diamond-cubic germanium (Fd-3m), platinum interstitial, uncharged
functional: PBEsol
remark: from a small supercell, whose images affect the defect strongly; the host's gap nearly or wholly closes in this functional; rough, as an atom is too loosely held to be harmonic; sensitive to a small gap between the defect's levels
on-site force constant of Pt (softest direction): 1.3 eV/Å²
on-site force constant of Pt (intermediate direction): 7.3 eV/Å²
on-site force constant of Pt (stiffest direction): 7.3 eV/Å²